Computed values

When a free-standing (001) slab of polar orthorhombic (Pca21) Hf0.5Zr0.5O2 with 6 cation layers (c as polar axis, alternating Hf and Zr planes, 1×2 cell, positive face terminated by 2 OH⁻ and negative face by 2 H⁺, 2 Lu for Hf with 1 O vacancy per cell of 53 Å², dopants in the outermost cation layer on the positive side) is calculated with r2SCAN+rVV10 (remark: not checked against measurements; includes a lasting rearrangement of the host), the lutetium dissolution energy (bixbyite Lu2O3 in, monoclinic HfO2 out) is -0.074 eV per Lu.

We ran LDA on rescaled PBEsol geometries on manganese as a solute on the (111) face of Rh [#225] (Mn adsorbed at a threefold hcp site on the terrace, one every 8.0 Å along the step direction, unreconstructed (332) vicinal with 12.3 Å wide terraces and close-packed type-B steps (triangular microfacets)) and found that its Mn magnetic moment is 3.8 μ_B.

We ran PBEsol ΔSCF on HSE06 geometries on a Hf atom (bonded to 5 O at 1.87 to 2.10 Å; 3.6 Å from the defect's centre; 4.0 Å into the amorphous HfO2 from the SiO2/HfO2 interface nearest the channel's lower face) at interstitial H (charge +1; 2.4 Å into the amorphous HfO2 from the SiO2/HfO2 interface nearest the channel's lower face) in a stack of HfO2/SiO2 bilayer on (110) silicon (remark: atoms' shifts narrowly missed their lab check; one small model of the interface; without the defect, a final state kept from drawing electrons into an empty level; a final state kept from drawing electrons into an empty level; the frozen core made Hf's shifts 21% too large in test molecules) and found that its Hf 4f core-level shift relative to the same atom in the defect-free structure is 0.03 eV, its Hf 4f core-level shift in the initial-state approximation, with respect to the same atom in the absence of the defect is 0.04 eV and its core-hole screening contribution to the Hf 4f shift with respect to the same atom in the absence of the defect is -0.01 eV.

When the band of the antisymmetric deformation of SiH3 bonded to Si (2 modes per cell) at the reacting site after the step SiH4(g) → SiH3* + H* (at the two atoms of one dimer (bare Si and bare Si)) on 2×1 reconstruction of clean Si0.25Ge0.75(001) (computational cell 2.5 nm² in area) is calculated with r2SCAN+rVV10 (remark: not checked against measurements; the product may have lower forms), the infrared intensity I⊥ (per cell, field perpendicular to the surface plane) is 3.7 km/mol.

We ran PBEsol on HSE06 geometries on Nb at the Zr position next to Y at the Zr position (Nb_{Zr}–Y_{Zr}) in monoclinic ZrO2 (charge -1, spin 1/2, about C1 symmetry, nucleus: Zr with 7 O at 2.05 to 2.28 Å, 3.42 Å from the atom with the most spin) (remark: hardly checked against measurements for such a metal; the isotropic part is numerically unsure by about 3 MHz; the isotropic part lacks core polarization) and found that its ⁹¹Zr Fermi contact term A_iso is -12.6 MHz.

We ran DFT-r2SCAN on Cl on O's site in amorphous Ga-Zn oxide (Ga:Zn = 5:1) (at an O site originally bonded to Ga at 1.90 Å, Ga at 1.92 Å, Zn at 2.01 Å, Zn at 2.12 Å) (remark: a learned potential made the glass; not checked against measurements; one site in one model) and found that its Fermi level, counted upwards from the conduction band minimum, at which the ion takes two electrons and parts into a neutral O vacancy and a distant ion (charge +1) is 0.02 eV.

When an O atom (bonded to 1 In, 1 Ga and 1 Zn; to 2 Ga and 1 Zn without the defect; 2.79 Å from the defect) at interstitial H (charge +1; as a hydroxyl; nearest metals Ga at 2.3 Å, In at 2.5 Å, Zn at 2.5 Å, In at 2.8 Å and In at 3.4 Å) in amorphous InGaZnO4 is calculated with DFT-r2SCAN (remark: such values missed their lab check; a learned potential made the glass; includes a lasting rearrangement of the glass; the sign means little, as η is near 1), the C_Q (e²qQ/h) of ¹⁷O is 4.54 MHz and the EFG tensor asymmetry is 0.96.

We ran PBE0-D3(BJ)/SMD//B3LYP-D4 with no outer waters and a literature proton hydration energy on aqueous [TiF2(H2O)4]²⁺ + e⁻ = [TiF2(H2O)4]⁺ (remark: the same calculation in ωB97M-V/SMD missed its lab check; the method's mean absolute error on like measurements is 0.38 V) and found that its standard reduction potential vs. SHE is 0.95 V.

We ran DFT-r2SCAN on the recoil ejection of HBr from the surface of m-HfO2(-111) + 6.9 HBr nm⁻² (added to the bare surface) (1.31 nm² cell at 0 K, HBr (no covalent bonds to the surface, Br highest) kicked as a whole along the outward normal) and found that its Br-H interatomic distance within the group, before the kick is 1.46 angstrom, its H-Br distance at its nearest contact with the surface (before the kick) is 2.22 Å, its net Bader (AIM) charge on the group in the pre-recoil state is -0.04 e and its q(Br) of the kicked atom (Bader partitioning, before recoil) is -0.26 e.

We ran transition-state theory on r2SCAN+rVV10 with RPBE's prefactor on a single Mn adatom at an A step (with a square microfacet) of Ni(111) (remark: this method missed its lab check on barriers) and found that its per-path rate constant for interlayer hopping down the step at 25 °C is 37000 s⁻¹, its per-path rate constant for interlayer hopping down the step at 100 °C is 1.3e+06 s⁻¹, its per-path rate constant for interlayer hopping down the step at 250 °C is 7.3e+07 s⁻¹ and its per-path rate constant for interlayer hopping down the step at 400 °C is 6.8e+08 s⁻¹.

When ZrO2 in the antipolar Pbca structure, dual-substituted on the cation sublattice with 6.25% Sr and 6.25% Mo (0 GPa, Zr28Sr2Mo2O64 quasirandom supercell, single configuration) is calculated with r2SCAN+rVV10 (remark: not checked against measurements), the E − E_Pca2_1 is -9.4 meV per formula unit.

We ran DD-PBE0 on HSE06 geometries on vanadium on a lattice site in C [#227] (charge -1, spin 1, about Td symmetry, nucleus: V with 12 C at 1.82 to 2.57 Å, part of the defect and with the most spin) (remark: transition-metal guests' couplings missed their lab check; the orbital term is left out, and may be large) and found that its dipolar ⁵¹V hyperfine coupling T (A∥ = a_iso + 2T) is 0.00 MHz.

When a C atom (in C4H11NSi; bonded to 2 H and Si, and to Si of the surface) of reacted SiMe3(NMe2) (split into C4H11NSi (on N and Si), H (on N) and CH3 (on Si)) on bare β-Si3N4(0001) (coverage 0.67 per nm²) is calculated with HSE06 ΔSCF on r2SCAN+rVV10 geometries (remark: not checked against measurements; the surface is metastable, as it has a lower form; other products may be lower), the ΔBE(C 1s) vs. C bonded to 3 H and 1 Si in Me3SiNMe2(g) is -0.08 eV.

We ran DFT-r2SCAN on the V-Al compound VAl3 [#139] (tI8 D0₂₂, stretched along [110] under uniaxial stress) and found that its lateral strain in the [001] direction at 15% elongation is -2.9 %, its lateral strain in the [001] direction at 17.5% elongation is -3.6 %, its lateral strain in the [001] direction at 20% elongation is -4.5 % and its lateral strain in the [001] direction at 22.5% elongation is -5.7 %.

When V_O with added H near the a-HfO2/a-SiO2 interface (within non-crystalline HfO2, 2.0 Å from interface no. 1) is calculated with DFT-HSE06 (remark: one site in one model; a metastable level; includes a wider rearrangement of the stack; this method missed its lab check), the 0/-1 CTL referenced to the VBM of amorphous HfO2 is 4.27 eV.

We ran ωB97M-V//ωB97X-D3(BJ) on the gas-phase ligand exchange RuCl4 + GeH4 → RuHCl3 + GeH3Cl (remark: not checked against measurements; a ground state's spin is unsure; spin-contaminated) and found that its activation enthalpy ΔH‡ at 298 K for the singlet pathway from isolated reactants is 64.4 kJ/mol.

When an isolated platinum adatom supported on monolayer hexagonal BN is calculated with DFT-PBEsol (remark: the same calculation in r2SCAN+rVV10 missed its lab check on barriers), the ΔE_hop, easy direction is 0.787 eV.

When the reaction SbH3(g) → SbH2* + H* (dissociative adsorption; SbH2 goes to the Ge atom and H to the Sn atom) at the two atoms of one dimer (bare Ge and bare Sn) on bare Ge(001)-2×1 surface (slab model with a 2.56 nm² lateral cell) is calculated with RPBE//r2SCAN+rVV10 (remark: r2SCAN+rVV10 missed its lab check on barriers; a barrierless path may exist; a lower path may exist), the barrier height referenced to the adsorbed state is 0.74 eV, the relative energy of the transition state (zero = separated reactants) is 0.54 eV and the Ea,rev is 1.34 eV.

We ran LAK on r2SCAN geometries on a Ga atom (bonded to 4 O at 1.81 to 1.88 Å) (the higher in coupling of 2 such) in a-InGaZnO (In:Ga:Zn = 1:4:1) (pristine structure from quench run 4) (remark: such values missed their lab check; a learned potential made the glass) and found that its C_Q (e²qQ/h) of ⁷¹Ga is 23.3 MHz.

We ran B3LYP-D4/C-PCM on the reaction Si(OH)3-OTi(OH)3 + OH⁻ (aqueous Si–O cleavage, Ti silicate cluster model) (associative attack at 1 molar etchant, with 3 more water molecules included explicitly) (remark: this method missed its lab check; the metal has fewer neighbors than in many solids, so may react far more easily than its film; the metal may hold too few waters; forms with a further bridge, which can be much lower, were left out) and found that its Gibbs free energy at 25 °C of the upper point relative to the lower point (points taken from the ωB97M-V barrier) is 80.5 kJ/mol.

We ran DD-PBE0 on HSE06 geometries on Zn on a lattice site next to Ni in an interstitial position (Zn_{Si}–Ni_{i}) in Si (charge -1, spin 1/2, about Cs symmetry, nucleus: Si with 4 Si at 2.33 to 2.36 Å, 4.52 Å from the atom with the most spin, mean of 2 alike) and found that its ∫(ρ↑ − ρ↓) dV over the atom's Voronoi cell is 0.024 electrons.

We ran r2SCAN + Landauer transport on H at the Σ3 (111)[1-10] STGB of W (bcc) (interstitial solute, areal density 2.87 nm⁻²) (remark: this method missed its lab check on pure metals' clean boundaries; may not be converged) and found that its ΔγGB (specific resistance change from the clean GB) is 0.070 fΩ m², its area-normalized resistance is 1.54 fΩ m², its electron reflection coefficient R (mean) is 56.5 % and its Landauer conductance per unit area is 0.3676 ×10¹⁵ S/m².

When a Zn atom (with a share of the trapped electrons; neighbours O at 1.91 and 1.97 Å; nearest metal Ga at 2.49 Å; 1.5 Å from the defect) at an O vacancy (charge 0; the missing O was bonded to 2 In, 1 Ga and 1 Zn; nearest metals Zn at 1.5 Å, Ga at 1.6 Å, In at 2.7 Å, In at 2.7 Å and Zn at 3.2 Å) in amorphous In-Ga-Zn oxide (In:Ga:Zn = 2:1:2) is calculated with DFT-r2SCAN (remark: such values missed their lab check; a learned potential made the glass), the nuclear quadrupole coupling constant C_Q of ⁶⁷Zn is 43.5 MHz and the EFG tensor asymmetry is 0.51.

When the [Mn(C3H3O4)(H2O)4]⁺ cation in water (octahedral, sextet, ligand bound by 2 carboxyl O, protonated at carboxyl O; ligand, in any protonation state: malonate) is calculated with B3LYP-D4/C-PCM with no outer waters, the highest harmonic vibrational frequency is 3833 1/cm.

We ran LAK on r2SCAN geometries on an O atom (bonded to 3 Zn at 1.93 to 1.96 Å) in In-Zn-O in the amorphous phase (In:Zn at. ratio 1:5) (pristine structure from quench run 4) (remark: such values missed their lab check; a learned potential made the glass; the sign means little, as η is near 1) and found that its C_Q (e²qQ/h) of ¹⁷O is 4.00 MHz.

When Sn_{i} diffusion in titanium carbide (TiC) [#225] is calculated with DFT-r2SCAN, the Bader charge of Sn in the lowest-energy configuration is -0.01 e, the Sn magnetic moment in the lowest-energy configuration is 0 μ_B, the relaxation volume in the lowest-energy state is 26.2 Å³, the shortest Sn-C distance in the lowest-energy state is 2.15 angstrom and the shortest Sn-Ti distance in the lowest-energy state is 2.42 angstrom.

When K at the Al position (K_{Al}) in aluminum nitride (AlN) (charge -1, spin 1/2, about Cs symmetry, nucleus: Al with 4 N at 1.86 to 1.89 Å, 1.88 Å from the atom with the most spin, mean of 2 alike) is calculated with DD-PBE0 on HSE06 geometries, the ²⁷Al CQ is -4.88 MHz and the ∫(ρ↑ − ρ↓) dV over the atom's Voronoi cell is -0.004 electrons.

We ran DFT-r2SCAN on Y transport along the (10-11)/[1-210] symmetric tilt grain boundary in hexagonal close-packed Ru (remark: this method missed its lab check) and found that its substitutional Y energy relative to the most stable Y site there is 0.00 eV and its energy of the Y_Ru–V_Ru pair relative to the most stable Y state there is 0.98 eV.

When the aqueous conversion of [Cu(C2H4NO2)(H2O)] (distorted T-shaped, singlet, ligand bound by 1 O on N and 1 carbonyl O, protonated at amide N) to [Cu(C2H4NO2)(H2O)2] (T-shaped, singlet, ligand bound by 1 amide N, protonated at O on N) (balanced by liquid water; ligand, in any protonation state: acetohydroxamate) is calculated with r2SCAN-D4/SMD//B3LYP-D4 with no outer waters (remark: not checked against measurements), the Gibbs energy change under standard-state conditions at 25 °C is 11.8 kJ/mol.

We ran r2SCAN-D4//ωB97X-D3(BJ) on the gas-phase protolysis Ni(EtCp)2 + HCOOH → Ni(EtCp)(HCOO) + EtCpH (EtCpH: 1-ethylcyclopentadiene) (remark: the same calculation in ωB97M-V missed its lab check on transition metals' reaction enthalpies) and found that its ΔrH(298 K) is 38.8 kJ/mol.

We ran DFT-PBEsol on perovskite-phase CaTiO3 with Na occupying 2 of the Ca sites and Nb occupying 2 of the Ti sites in 8 formula units (one stress-free quasi-random supercell, space group: P1, pseudocubic axes: a ≤ b ≤ c, single domain, temperature: 0 K, strain: fixed) (remark: the same calculation in r2SCAN+rVV10 missed its lab check; the perovskite cell's tilts and polarity may come from its cation order; the cell is polar, so this may be a frozen ferroelectric's response; r2SCAN+rVV10 overestimates undoped CaTiO3's permittivity) and found that its smallest principal component of the static permittivity tensor is 67.0, its second-largest principal static dielectric constant is 142 and its largest principal component of the total (electronic + ionic) static dielectric tensor is 178.

When the reaction O-H* + O-Sb(NMe2)2* → (O)2Sb(NMe2)* + HNMe2 (later ligand exchange; following O-H* + Sb(NMe2)3 → O-Sb(NMe2)2* + HNMe2; the grafted Sb is bonded to one O of the surface) on amorphous SiO2 surface with an OH density of 4.1 nm⁻² (slab model with a 1.45 nm² lateral cell) is calculated with rev-vdW-DF2//r2SCAN+rVV10 (remark: not checked against measurements; one patch of a glass that a learned potential made), the energy of reaction to the separated products, best of the sites examined is 0.45 eV.